DFT results

Calculations on H at the coincidence interface of Cu(111) with Al-terminated wurtzite AlN(0001) (one solute atom per 0.72 nm², matched at 13:9 surface cells, rotated by 13.9°, AlN strained by -2.2% and -2.2%) with r2SCAN meta-GGA (remark: not checked against measurements; an idealized interface, with no sites tried inside the AlN; the conductor would break within itself first; includes a transfer of charge that parted faces wouldn't have) yield a free surface segregation energy, bulk Cu interstitial site → AlN fracture surface (negative when surface-bound) of -1.57 eV.